We ran transition-state theory on r²SCAN+rVV10 (no better than guessing on published processes) on the initial uptake of BCl3 with no inhibitor on bare Si(100), with buckled dimers (p(2×2)) versus amorphous Si3N4 with 4.3 NH2 and 4.3 NH per nm² (P_prec = 10 Pa) (remark: this method missed its lab check on sticking probabilities; first steps on ideal surfaces, not a film's selectivity; one patch of a glass that a learned potential made; the limits are for a further step that takes 1 s or no time; the slab has a lower form; this approach missed its lab check on selectivity; uptake on bare Si may be too high) and found that its lower bound on log10 of the uptake rate on bare silicon relative to Si₃N₄ at 500 °C is -1.4, its lower bound on log10 of the uptake rate on bare silicon relative to Si₃N₄ at 600 °C is -3.0, its log10 uptake rate ratio (bare Si/Si₃N₄, 500 °C, upper bound) is 0.0 and its log10 uptake rate ratio (bare Si/Si₃N₄, 600 °C, upper bound) is 0.0.